Calculations on Li2SnGeSe2S2 in Fmm2, no. 42 with AM05 (remark: doubtful) yield an orientationally averaged effective hole mass (harmonic average) of 0.617 m_0.
With BEEF-vdW, we obtain for Sc2InAlN4 in C2/m, no. 12 an orientationally averaged effective hole mass (harmonic average) of 0.666 m_0, a G_H of 116.4 GPa, an E_VRH of 289.6 GPa, a ν_H of 0.244 and an isotropic aggregate V_P of 8.030 km/s.
Calculations on RbZnAuS2 in Cmme, no. 67 with MVS (remark: doubtful) yield an orientationally averaged effective hole mass (harmonic average) of 0.502 m_0.
Calculations on SnSiSe4 in I-4, no. 82 with DFT-PBEsol (remark: doubtful) yield an orientationally averaged effective hole mass (harmonic average) of 0.550 m_0.
With DFT-PBEsol, we obtain for HgZn2S3 in R3m, no. 160 an orientationally averaged effective hole mass (harmonic average) of 0.299 m_0, a G_H of 25.39 GPa, an E_VRH of 68.02 GPa, a C11 of 100.8 GPa and a C12 of 52.38 GPa.
Calculations on BaYAgSTe2 in Cmcm with DFT-PBEsol yield an orientationally averaged effective hole mass (harmonic average) of 0.302 m_0, a G_H of 28.37 GPa, an E_VRH of 71.04 GPa, a maximum zone-centre vibrational frequency of the computational cell of 242.5 cm^-1, a ν_H of 0.252 and an isotropic aggregate V_P of 3.730 km/s.
Calculations on LiAlS2 in R-3m with DFT-PBEsol yield an orientationally averaged effective hole mass (harmonic average) of 0.652 m_0, a G_H of 49.07 GPa, an E_VRH of 118.2 GPa, a C11 of 168.1 GPa and a C12 of 40.18 GPa.
With MS-B86bl, we obtain for CsLaSeTe in R3m an orientationally averaged effective hole mass (harmonic average) of 0.649 m_0.
Calculations on Al4AsBi3 in Pmm2, no. 25 with LMBJ yield an orientationally averaged effective hole mass (harmonic average) of 0.305 m_0.
Calculations on SrCa2MgO4 in Cmmm, no. 65 with DFT (r2SCAN) yield an orientationally averaged effective hole mass (harmonic average) of 0.912 m_0 and a maximum zone-centre vibrational frequency of the computational cell of 498.4 cm^-1.
Calculations on RbInS2 in I4/mcm, no. 140 with AM05 yield an orientationally averaged effective hole mass (harmonic average) of 0.791 m_0.
With DFT-PBEsol, we obtain for Au2TeS3 in Cc, no. 9 (remark: doubtful) an orientationally averaged effective hole mass (harmonic average) of 0.641 m_0.
With DFT-PBEsol, we obtain for Li2HgSiSe3Te in Cm, no. 8 an orientationally averaged effective hole mass (harmonic average) of 0.844 m_0, a G_H of 13.32 GPa, an E_VRH of 35.42 GPa, a maximum zone-centre vibrational frequency of the computational cell of 425.2 cm^-1, a ν_H of 0.329 and an isotropic aggregate V_P of 3.216 km/s.
Calculations on CsLiZnS2 in C2/c, no. 15 with DFT (r2SCAN) yield an orientationally averaged effective hole mass (harmonic average) of 0.742 m_0 and a maximum zone-centre vibrational frequency of the computational cell of 340.4 cm^-1.
Calculations on Ac4Se3SBr4 in I-42m with DFT (r2SCAN) yield an orientationally averaged effective hole mass (harmonic average) of 0.790 m_0, a maximum zone-centre vibrational frequency of the computational cell of 226.5 cm^-1 and a formation energy referenced to the P4/nmm phases of AcSBr and AcSeBr of 3.608 meV atom⁻¹.
Calculations on Mg6GeO8 in Fm-3m, no. 225 with DFT (r2SCAN) (remark: doubtful) yield an orientationally averaged effective hole mass (harmonic average) of 1.218 m_0.
Calculations on CsGaSe2 in C2/c, no. 15 with optB86b-vdW yield an orientationally averaged effective hole mass (harmonic average) of 1.482 m_0.
With DFT (r2SCAN), we obtain for wolframite-type GaTaO4 in P2/c (remark: doubtful) an orientationally averaged effective hole mass (harmonic average) of 2.116 m_0.
With DFT-PBEsol, we obtain for MgSc2SnN4 in I-42m, no. 121 an orientationally averaged effective hole mass (harmonic average) of 1.646 m_0, a G_H of 46.41 GPa, an E_VRH of 124.9 GPa, a C11 of 166.2 GPa and a C12 of 119.6 GPa.
With DFT (r2SCAN), we obtain for CdHgZn2S4 in R3m, no. 160 an orientationally averaged effective hole mass (harmonic average) of 0.396 m_0.
Calculations on VH4O2BrCl in Cm with DFT (r2SCAN) (remark: not the ground state) yield an orientationally averaged effective hole mass (harmonic average) of 3.859 m_0, a maximum zone-centre vibrational frequency of the computational cell of 3653 cm^-1 and a largest local spin magnetic moment μ_spin of 2.410 μ_B.
With DFT (LDA), we obtain for KHg2InSe4 in I222 (remark: doubtful: it relaxed to a cell whose proportions differ from the given one's by over 8%) an orientationally averaged effective hole mass (harmonic average) of 0.535 m_0.
Calculations on GeSiS4 in I-4, no. 82 with DFT (r2SCAN) yield an orientationally averaged effective hole mass (harmonic average) of 1.216 m_0.
Calculations on BaSr2NiO4 in C2/c, no. 15 with DFT (r2SCAN) (remark: doubtful) yield an orientationally averaged effective hole mass (harmonic average) of 5.750 m_0.
Calculations on Cs3RbAu2Bi2 in Pm, no. 6 with EV93 yield an orientationally averaged effective hole mass (harmonic average) of 1.447 m_0.
With mBEEF, we obtain for OsHBr6 in C2/m, no. 12 (remark: doubtful) an orientationally averaged effective hole mass (harmonic average) of 1.383 m_0.
Calculations on RbLi2Bi in Fm-3m with TASK yield an orientationally averaged effective hole mass (harmonic average) of 0.279 m_0.
Calculations on CdTiBr6 in R-3, no. 148 with BEEF-vdW yield an orientationally averaged effective hole mass (harmonic average) of 1.112 m_0, a G_H of 10.58 GPa, an E_VRH of 26.98 GPa, a C11 of 32.56 GPa and a C12 of 11.14 GPa.
With DFT-PBEsol, we obtain for MgTiO3 in C2/m, no. 12 an orientationally averaged effective hole mass (harmonic average) of 2.522 m_0, a G_H of 56.47 GPa, an E_VRH of 146.2 GPa, a ν_H of 0.295 and an isotropic aggregate V_P of 7.467 km/s. In the lab, MgTiO3 (ilmenite structure, R-3) shows a longitudinal speed of sound of 8.38 km/s (polycrystal).
Calculations on KAuTe2 in P4/mbm, no. 127 with DFT (r2SCAN) (remark: doubtful) yield an orientationally averaged effective hole mass (harmonic average) of 1.169 m_0.
With DFT (r2SCAN), we obtain for Mg3Cd3Zn2O8 in P4mm an orientationally averaged effective hole mass (harmonic average) of 0.716 m_0.
With LDA+U, we obtain for SnTiO3 in P21/m an orientationally averaged effective hole mass (harmonic average) of 1.253 m_0.